First-principles data

With HSE06-D3(BJ)//r²SCAN+rVV10, we obtain for the reaction Ru(tmm)(CO)3 → RuC7H6O3* (in which the surface's O-H bond parts; Ru(tmm)(CO)3 = tricarbonyl(trimethylenemethane)ruthenium) on surface-hydroxylated (-111)-oriented monoclinic HfO2 carrying 2.3 terminally bound and 2.3 bridged OH per nm² (1.31 nm² cell) (remark: r2SCAN+rVV10 missed its lab check on barriers) a ΔE‡ (from the adsorbed state) of 0.76 eV and an apparent barrier (transition state vs. separated reactants) of -0.17 eV.
Calculations on the reaction Ru(C5H5)* + H2 → RuH(C5H5)* + H* (with that H on an atom that held the fragment) on amorphous Al2O3 (7.2 OH nm⁻²) after the ligand exchange O-H* + RuCp2 → O-Ru(C5H5)* + CpH (1.11 nm² cell) with r²SCAN+rVV10 (remark: not checked against measurements; a bond of the adsorbed molecule is much longer than in the gas; one patch of a glass that a learned potential made; the slab has a lower form) yield a ΔE‡ (from the adsorbed state) of 1.04 eV.
Calculations on the reaction C2H5S* → C2H4 + SH* at a full inhibitor layer of ethanethiol (bound by EtSH → C2H5S* + ½ H2; 6.1 per nm²) on bare Cu(111) surface (1.48 nm² cell) with r²SCAN+rVV10 (remark: this method missed its lab check on layers' densities and losses; a lower path may exist) yield an activation energy of 1.74 eV.
Calculations on the reaction Mo(NMe2)3* + H2 → MoH(NMe2)2* + HNMe2 on wurtzite CoO(0001) with 5.7 bridging OH per nm² (a model of cobalt's native oxide), carrying the product of O-H* + Mo(NMe2)4 → O-Mo(NMe2)3* + HNMe2 (1.40 nm² cell) with r²SCAN+rVV10 (remark: not checked against measurements; a higher saddle may lie on the way; the precursor's own reaction is doubtful; the reference surface relaxed to a lower form) yield a ΔE‡ (from the adsorbed state) of 0.74 eV and an apparent barrier (transition state vs. separated reactants) of 0.63 eV.
Calculations on the reaction Mo(CO)6 → Mo(CO)5* + CO* at a full inhibitor layer of ethanol (bound by EtOH → C2H5O* + ½ H2; 6.7 per nm²) on TiN (100), bare (1.78 nm² cell) with rev-vdW-DF2//r²SCAN+rVV10 (remark: not checked against measurements; from a constrained structure, not a true saddle; its electronic state is in doubt) yield a ΔE‡ (from the adsorbed state) of 2.04 eV.
Calculations on the reaction MoCl5 → MoCl4* + Cl* at a full inhibitor layer of butanethiol (bound by BuSH → C4H9S* + ½ H2; 5.3 per nm²), less one molecule per cell, on W(110), with half a layer of O in threefold hollows (2×1) (1.70 nm² cell) with optB88-vdW//r²SCAN+rVV10 (remark: not checked against measurements; an unconfirmed saddle; the adsorbed precursor is ionized, so this holds only at about one per cell; the reference layer relaxed to a lower form) yield a ΔE‡ (from the adsorbed state) of 0.78 eV.
With r²SCAN+rVV10, we obtain for the reaction Hf(NMe2)4 → C8H23HfN4* + H* (by C-H scission, on the surface's metal atoms; Hf(NMe2)4 = tetrakis(dimethylamido)hafnium) at a full inhibitor layer of ethanol (bound by EtOH → C2H5O* + ½ H2; 7.8 per nm²), less one molecule per cell, on bare cubic TaN(100), distorted (1.54 nm² cell) (remark: not checked against measurements; its electronic state is in doubt; the ideal slab's distortion is peculiar to this cell) a ΔE‡ (from the adsorbed state) of 2.44 eV.
With ωB97M-V//r²SCAN+rVV10, we obtain for the reaction F* + Hf(OtBu)4 → OtBu* + HfF(OtBu)3 (Hf(OtBu)4 = tetrakis(tert-butoxo)hafnium) on amorphous Si3N4 with 4.3 F and 4.3 NH per nm² (1.16 nm² cell) (remark: r2SCAN+rVV10 missed its lab check on barriers; crowded by its periodic images; its edge-sharing tetrahedra may be unusually reactive; one patch of a glass that a learned potential made; the slab has a lower form) a ΔE‡ (from the adsorbed state) of 1.16 eV and an apparent barrier (transition state vs. separated reactants) of -0.25 eV.
Calculations on the reaction Ge-H* + MoO2Cl2 → Ge-Cl* + MoHO2Cl on Si0.5Ge0.5(100)-(2×1), with one H on each dimer atom (1.22 nm² cell) with optB88-vdW//r²SCAN+rVV10 (remark: r2SCAN+rVV10 missed its lab check on barriers; one random arrangement of the alloy) yield a ΔE‡ (from the adsorbed state) of 0.79 eV and an apparent barrier (transition state vs. separated reactants) of 0.26 eV.
Calculations on the reaction MoOCl4 → MoOCl3* + Cl* on amorphous SiO2 bearing 4.1 fluorine atoms per square nanometer (1.45 nm² cell) with ωB97M-V//r²SCAN+rVV10 (remark: r2SCAN+rVV10 missed its lab check on barriers; one patch of a glass that a learned potential made; the slab has a lower form) yield a ΔE‡ (from the adsorbed state) of 2.70 eV and an apparent barrier (transition state vs. separated reactants) of 1.93 eV.
Calculations on the reaction Hf(OiPr)4 → C12H27HfO4* + H* (by C-H scission; Hf(OiPr)4 = tetraisopropoxohafnium) on bare Co(0001) surface (1.47 nm² cell) with RPBE//r²SCAN+rVV10 (remark: r2SCAN+rVV10 missed its lab check on barriers) yield a ΔE‡ (from the adsorbed state) of 1.00 eV and an apparent barrier (transition state vs. separated reactants) of 2.13 eV.
Calculations on the reaction [C5H14NSi]* + Hf(NMe2)4 → NMe2* + [C5H14NSi]Hf(NMe2)3* (Hf(NMe2)4 = tetrakis(dimethylamido)hafnium) at a full inhibitor layer of (dimethylamino)trimethylsilane (bound by SiMe3(NMe2) → SiC5H14N* + ½ H2; 2.2 per nm²) on bare Ru(10-10) surface (0.92 nm² cell) with rev-vdW-DF2//r²SCAN+rVV10 (remark: not checked against measurements; a structure isn't fully relaxed; crowded by its periodic images; from a constrained structure, not a true saddle; its electronic state is in doubt; r2SCAN+rVV10's magnetism here may be an artefact) yield a ΔE‡ (from the adsorbed state) of 3.61 eV.